We ran PET-OMat-S (machine-learned potential) on ilmenite-type ZnTiO3 [R-3] and found that its average volume per atom is 10.7 Å^3/atom. When MnCo3B4O12 [R-3] is calculated with PBE+U, the formation energy from the elements is -2.10 eV per atom. When Fe3TlO4 [I4/m] is calculated with PBE+U, the largest on-site spin moment is 3.760 Bohr magnetons. When Ag4CTe6O [P-62m] is calculated with SevenNet-0 (machine-learned potential) (remark: without LO-TO splitting), the highest phonon wavenumber at q = 0 (without LO–TO splitting) is 560 cm-1. When TiPdGe2 [Pmn2_1] is calculated with PET-OMat-S (machine-learned potential), the average volume per atom is 16.4 Å^3/atom. We ran DFT-PBE on Ge3Si3N8 [Cc] and found that its cell parameter a is 8.079 Å, its lattice constant b is 13.93 Å, its lattice parameter c is 5.825 Å, its density ρ is 4.196 g/cm^3, its ⟨dNN⟩ is 1.766 Å and its lattice angle β of the conventional cell is 90.63 deg. We ran DFT-PBE on MnPdTe2 [P-3m1] (-0.5% strain applied along the [0001] axis) and found that its near-Fermi-level density of states (DOS, window half-width ≈ 0.2 eV) is 0.515 states/eV per atom, its electron spin polarization in an energy window around EF is 16.01 % and its largest on-site spin moment is 3.421 Bohr magnetons. When Co4NiGe [P-6m2] is calculated with DFT (r2SCAN), the computed band gap Eg is 0.00 eV. We ran DFT-PBEsol on CdSnAs2 [R-3m] and found that its near-Fermi-level density of states (DOS, window half-width ≈ 0.2 eV) is 0.552 states/eV per atom, its average vF is 7.907 10⁵ m/s, its polycrystalline shear modulus in the Voigt-Reuss-Hill approximation is 27.82 GPa, its aggregate Young's modulus Y (VRH) is 74.10 GPa, its ΔE relative to I-42d is 80.50 meV/atom and its Poisson's ratio (Voigt–Reuss–Hill average) is 0.332. Experiment gives CdSnAs2 (I-42d) a Young's modulus of 75 GPa. We ran DFT-PBE on Cs2LiFeF6 [P-3m1] (lattice fixed to that of Rb2LiFeF6) and found that its total magnetic moment per atom is 0.50 μB/atom. We ran MACE-MPA-0 (machine-learned potential) on CdSnO3 [C2/m] (under biaxial strain of -3% in the (010) plane) and found that its strain energy is 15.92 meV/atom and its ⟨σ∥⟩ (tension positive) is -5.883 GPa. We ran PBE+D3(BJ) on WSSe [Pm] (under biaxial strain of -1.2% in the (001) plane) and found that its average volume per atom is 18.3 Å^3/atom. We ran DFT-PBEsol on SiC2 [P-3m1] (under biaxial strain of -1% in the (0001) plane) and found that its min. optical phonon freq. at Γ (imag. as negative) is 198.3 cm-1. We ran GW (G₀W₀@PBE) on tetragonal ZrO2 (under biaxial strain of -1.5% in the (100) plane) and found that its computed band gap Eg is 5.43 eV. In the lab, unstrained ZrO2 (tetragonal, P42/nmc) shows a band gap of 5.8 eV. When Hf3SiO8 [P-4m2] is calculated with DFT-PBEsol (remark: without LO-TO splitting), the highest phonon wavenumber at q = 0 (without LO–TO splitting) is 749 cm-1. We ran DFT-PBEsol on ZnTe5 [Pmna] and found that its average volume per atom is 27.6 Å^3/atom.